DFT results

Calculations on Ti2SiS5 (No. 2) with r²SCAN+rVV10 (remark: the magnetic order is undecided) yield a largest atomic magnetic moment of 0.51 μ_B, a magnetization of 0.04 T and an abs(P(E_F)) of 31 %.